First-principles data

r2SCAN on HSE06 geometries gives a Mn dopant on a Hf site in monoclinic HfO2 (defect charge -2, electron spin 5/2, point symmetry ~C1) a total hafnium spin population of 0.05 electrons, a total manganese spin population of 4.61 electrons and a total oxygen spin population of 0.34 electrons.